With r²SCAN, we obtain for RaBiSbO6 in C2, no. 5 an average electron effective mass of 0.45 m_e.
With r²SCAN, we obtain for Cs2GeCl4Br2 in I4/mmm, no. 139 an average electron effective mass of 0.58 m_e.
With r²SCAN, we obtain for Na3Ba3PBi2 in P-62m, no. 189 an average electron effective mass of 0.19 m_e.
With r²SCAN+SOC, we obtain for Cs2AgIrCl6 in Fm-3m an average electron effective mass of 0.44 m_e.
Calculations on a 2D sheet of SnAu2F8 in P-1, no. 2 (2 layers) with HISS yield an average electron effective mass of 2.57 m_e.
Calculations on PbCd3Se2Te2 in Pmm2, no. 25 with r²SCAN yield an average electron effective mass of 0.25 m_e.
With HSE06+D3(BJ), we obtain for Ca4H2F2Br3Cl in Fmm2, no. 42 an average electron effective mass of 0.53 m_e.
With MS0, we obtain for NaICl2 in P63/mmc an average electron effective mass of 0.64 m_e.
Calculations on LaAuS2 in C2/m with HSE03 yield an average electron effective mass of 0.44 m_e.
Calculations on GaAl4P4As in Imm2, no. 44 with GGA-PBEsol (remark: doubtful) yield an average electron effective mass of 0.32 m_e.
Calculations on Pb2SnS2Te in P-3m1 with SCAN+rVV10 (remark: doubtful) yield an average electron effective mass of 0.13 m_e.
Calculations on bismuth selenobromide in P3m1, no. 156 with LDA yield an average electron effective mass of 0.34 m_e.
With GGA-PBEsol, we obtain for YSc2AlInN5 in C2/m, no. 12 (remark: doubtful) an average electron effective mass of 0.40 m_e.
Calculations on a sheet of BeTlSbCl6 in P3 (1 layer) with EV93 yield an average electron effective mass of 3.01 m_e.
With rev-vdW-DF2, we obtain for Rb2TeCl2Br4 in I4/m, no. 87 an average electron effective mass of 0.44 m_e.
Calculations on BaSbAsP in Cm with r²SCAN yield an average electron effective mass of 0.40 m_e.
With TM, we obtain for CaAgAuGeS2Se2 in C2 an average electron effective mass of 0.31 m_e.
With HSE, we obtain for Ba2SrCaS4 in P2/m, no. 10 (remark: doubtful) an average electron effective mass of 0.44 m_e.
Calculations on CsHgBrI2 in P2_1/m, no. 11 with GGA-PBEsol yield an average electron effective mass of 0.58 m_e.
With LDA, we obtain for Y2NbVO8 in I-4m2 an average electron effective mass of 1.18 m_e.
Calculations on Li2TiTeO6 in R3 with GGA-PBEsol (remark: doubtful) yield an average electron effective mass of 1.09 m_e.
With LMBJ, we obtain for ZnCdSi2As4 in I-4, no. 82 an average electron effective mass of 0.13 m_e.
Calculations on a 2D sheet of PbAt2 in P6_3mc, no. 186 (1 layer) with LDA yield an average electron effective mass of 0.19 m_e.
Calculations on MnS6F2 in C2/m with PBEsol+SOC (remark: not the ground state) yield an average electron effective mass of 0.86 m_e.